Simulation summary

clean a-InGaZnO4 slab, C atom (in C5HF6O2; bonded to 3 F and C; one of 2 alike) of reacted hexafluoroacetylacetone (enol) (split into C5HF6O2 (on In and Zn) and H (on O)), adsorbed at an areal density of 0.86/nm²
functional: PBEsol ΔSCF on r2SCAN+rVV10 geometries
remark: not checked against measurements; one small patch, and a learned potential made the glass; other products may be lower; less sure, as electrons probably drifted into a level that the hole pulls down
C 1s XPS chemical shift vs. gas-phase Hhfac (reference C bound to 3 F and C, heavy-neighbor distances 1.32, 1.34, 1.35 and 1.54 Å): -0.75 eV

OH-covered SiO2 (101) surface (α-cristobalite model) with 4.9 (Si-O)3Si-OH groups per nm², etch step (*O)3SiF + HF(g) → (*O)2SiF2 + *OH (HF breaking the Si-O back bond, with a neighbouring group of the surface as the proton's relay), 1.63 nm² supercell
functional: rev-vdW-DF2//r2SCAN+rVV10
remark: not checked against measurements
E_ads before reaction (negative = bound): -0.62 eV
ΔE from the separated reactants to the product: 0.35 eV
ΔE_rxn (separated reactants → product, most favourable site found): -0.36 eV

the reaction CH2NH* → CHNH* + H* on Ru(10-11)
functional: rev-vdW-DF2
remark: this method missed its lab check
Ea from the adsorbed reactant: 0.11 eV
transition-state level on the energy profile, with the gas-phase reactant as zero: -2.33 eV